First-principles data

fluorite-type CuAl2, (110)-oriented surface, 6.1 Å film; PBEsol; γ_surf 1.4 J/m²
trigonal Sn3CGe2 (P3m1), (11-20)-oriented surface, 6.1 Å film; PBE (remark: doubtful: it includes the strain energy of another functional's geometry); γ_surf 0.3 J/m²
15R-ZnS (R3m), (11-20) surface, 5.7 Å film; PET-OMAD-S (machine-learned potential); γ_surf 0.5 J/m²
β-HgS (F-43m), (110) surface, 16.6 Å film; r²SCAN; γ_surf 0.2 J/m²
trigonal C7Si (P3m1), (11-20)-oriented surface, 5.3 Å film; PBEsol; γ_surf 0.9 J/m²
rhombohedral ordered Mg0.2Zn0.8S (R3m), (11-20)-oriented surface, 3.9 Å film; SevenNet-0 (machine-learned potential); γ_surf 0.4 J/m²
AlZr2N MAX phase, (10-10)-oriented surface, 14.0 Å film; PET-OMAD-S (machine-learned potential); γ_surf 2.2 J/m²
cubic aluminum nitride (Fm-3m), (001)-oriented surface, 4.0 Å film; PBE; γ_surf 1.3 J/m²
In (R-3m), (10-11) surface, 14.4 Å film; RPBE (remark: doubtful: it includes the strain energy of another functional's geometry); γ_surf 0.2 J/m² [experiment: In (I4/mmm): mean surface energy 0.63 J/m² (generally measured just below the melting point)]
orthorhombic PtHfSi (Pnma), (010)-oriented surface, 3.9 Å film; SevenNet-l3i5 (machine-learned potential); γ_surf 1.7 J/m²
orthorhombic ordered TiSe0.5S0.5 (Imm2), (100)-oriented surface, 9.9 Å film; r²SCAN (remark: doubtful: it includes the strain energy of another functional's geometry); γ_surf 1.5 J/m²
Ga2AlAs3 (P3m1), (11-20) surface, 10.1 Å film; PBEsol; γ_surf 0.7 J/m²